compound, case, theory, remark, log10 of the bimolecular rate constant in cm³/(molecule·s) at 100 °C (high-pressure limit), log10 of the bimolecular rate constant in cm³/(molecule·s) at 200 °C (high-pressure limit), log10 of the bimolecular rate constant in cm³/(molecule·s) at 300 °C (high-pressure limit), log10 of the bimolecular rate constant in cm³/(molecule·s) at 400 °C (high-pressure limit)
the gas-phase ligand exchange Rh(C2H4)2Cp + AlCl3 → Rh(C2H4)2Cl + AlCpCl2, -, transition-state theory with Eckart tunneling on r²SCAN-D4//ωB97X-D3(BJ), "not checked against measurements; in ωB97M-V at 300 °C it's limited by the products' separation, so only an upper bound; a lower saddle may exist", -27.6, -23.5, -20.8, -18.9
gas-phase reaction between RuO4 and H2 yielding the addition product RuH(O)3(OH), -, transition-state theory with Eckart tunneling on CCSD(T)//ωB97X-D3(BJ), "not checked against measurements; may be far slower at low pressure; its basis overbinds saddles with such heavy atoms, so the barrier is probably too low", -40.8, -35.7, -31.7, -28.7
gas-phase reaction between CrO2Cl2 and H2O yielding the addition product CrO(OH)2Cl2, -, transition-state theory with Eckart tunneling on PBE0-D3(BJ)//ωB97X-D3(BJ), not checked against measurements; may be far slower at low pressure, -31.4, -27.7, -25.3, -23.5
gas-phase protolytic ligand exchange between TiF4 and HN(CH3)2 forming Ti(N(CH3)2)F3 and HF, -, transition-state theory with Eckart tunneling on PW6B95-D3(BJ)//ωB97X-D3(BJ), the same calculation in ωB97M-V missed its lab check on rates, -22.7, -20.8, -19.5, -18.6
the gas-phase reaction Ti(N(CH3)2)4 + C6H5OH → Ti(OC6H5)(N(CH3)2)3 + HN(CH3)2, "second reactant: a molecular model of a phenolic hydroxyl; surface modeled: an oxidised carbon mask, or a resist", transition-state theory with Eckart tunneling on PW6B95-D3(BJ)//ωB97X-D3(BJ), "not checked against measurements; overstated, as the saddle lies below the reactants", -14.4, -14.8, -15.0, -15.2
gas-phase reaction Si(CH3)3(OCH3) + Si(OH)(OSiH3)3 → Si(CH3)3(OSi(OSiH3)3) + CH3OH, second reactant: a molecular model of a lone silanol; surface modeled: silica, transition-state theory with Eckart tunneling on PBE0-D3(BJ)//ωB97X-D3(BJ), not checked against measurements, -30.2, -27.5, -25.8, -24.5
gas-phase reaction C6H5NH2 + SiH(OSiH3)3 → H2 + Si(OSiH3)3(NHC6H5), second reactant: a molecular model of a hydride; surface modeled: silica, transition-state theory with Eckart tunneling on ωB97M-V//ωB97X-D3(BJ), not checked against measurements, -36.8, -32.7, -29.9, -27.9
homogeneous gas-phase protolytic reaction between WOCl4 and HCOOH producing WO(HCOO)Cl3 and HCl, -, transition-state theory with Eckart tunneling on PW6B95-D3(BJ)//ωB97X-D3(BJ), "the same calculation in ωB97M-V missed its lab check on rates; overstated, as the saddle lies below the reactants", -13.5, -13.6, -13.6, -13.6
gas-phase reaction between WOF4 and HI yielding the addition product W(OH)F4I, -, transition-state theory with Eckart tunneling on PW6B95-D3(BJ)//ωB97X-D3(BJ), not checked against measurements; may be far slower at low pressure, -26.0, -23.3, -21.5, -20.2
the gas-phase reaction Hf(MeCp)2(CH3)2 + Si(NH2)4 → Hf(NHSi(NH2)3)(MeCp)2(CH3) + CH4, second reactant: a molecular model of an amino group; surface modeled: silicon nitride, transition-state theory with Eckart tunneling on PBE0-D3(BJ)//ωB97X-D3(BJ), not checked against measurements, -24.0, -22.6, -21.6, -20.9
gas-phase ligand exchange between SnCl4 and Al(CH3)3 to form Sn(CH3)Cl3 and Al(CH3)2Cl, -, transition-state theory with Eckart tunneling on PW6B95-D3(BJ)//ωB97X-D3(BJ), "not checked against measurements; overstated, as the saddle lies below the reactants", -13.9, -14.0, -14.1, -14.1
gas-phase reaction Ru(C2H5)Cp(CO) + Si(OH)3(Si(OH)3) → Ru(Si(OH)3)2(C2H5)Cp(CO), "second reactant: a molecular model of an oxygen vacancy, which is an Si-Si bond; surface modeled: silica", transition-state theory with Eckart tunneling on PBE0-D3(BJ)//ωB97X-D3(BJ), not checked against measurements, -26.8, -24.9, -23.5, -22.6